First-principles data

When neutral B at an interstitial site in trigonal Ir2HfSc2 (space group No. 164) (45-atom cell, μi = μi(pure element)) is calculated with r2SCAN meta-GGA, the formation enthalpy is 1.13 eV. We ran DFT (PBEsol) on a neutral In vacancy (next to 2 As and 2 P) in In4GaP4As (space group I-4m2) (30-atom cell, from the pure elements) and found that its formation enthalpy is 2.65 eV. We ran PET-OMAD-S (machine-learned potential) on neutral C at an interstitial site in hexagonal ZnLaSi (space group No. 194) (36-atom cell, μi = μi(pure element)) and found that its formation enthalpy is 1.16 eV. We ran HSE06 hybrid DFT on neutral H at an interstitial site in orthorhombic Ta2SrNaO6 (space group No. 65) (30-atom cell, μi = μi(pure element)) (remark: doubtful: it includes the strain energy of another functional's geometry) and found that its formation enthalpy is 2.24 eV.